[optB88-vdW//rev-vdW-DF2] SiH₃Cl* dissociation to SiH₂Cl* + H* on the CoSi(100) surface exposing both Co and Si (remark: not checked against measurements): reaction energy (each species adsorbed separately) = -0.03 eV
[optB88-vdW//r2SCAN+rVV10] clean copper (111) surface, reaction SiH2I2 → SiHI2* + H* at a full inhibitor layer of aniline (bound by aniline → C6H6N* + ½ H2; 5.4 per nm²), less one molecule per cell,, surface cell area 1.48 nm² (remark: not checked against measurements; the top may be a constrained point on the way into the layer): transition-state energy (relative to the separated reactants) = 0.16 eV, shift of the transition-state energy by the inhibitor (inhibited less uninhibited surface, each at its best site) = 0.81 eV
[r2SCAN meta-GGA] a Ga dangling bond (backed by three N) near the interface of SiO2 on the polar faces of Al0.25Ga0.75N, 0.6 Å into the Al0.25Ga0.75N from interface 1, the metal face, (0001), of Al0.25Ga0.75N against SiO2, total charge 0, reaction: Ga• + H2 → Ga-H + H (remark: one path at one site in one model; the H2 is bound to the site; the released atom ends up bonded, not free; not checked against measurements): energy of the initial state relative to the neutral dangling bond alone and H2 in the gas = -0.26 eV, energy of the transition state relative to the neutral dangling bond alone and H2 in the gas = 0.74 eV, energy of the final state relative to the neutral dangling bond alone and H2 in the gas = -0.07 eV, reaction energy from separated reactants to separated products = 1.31 eV
[transition-state theory on ωB97M-V//r2SCAN+rVV10] amorphous Al2O3 with 7.2 OH per nm², MoOF4 adsorbed, 1.11 nm² cell, gas at 10 Pa (remark: not checked against measurements; one patch of a glass that a learned potential made; the reference surface relaxed to a lower form; the slab has a lower form): log10 of the equilibrium fractional coverage by the intact molecule, ignoring reactions (250 °C) = 0.0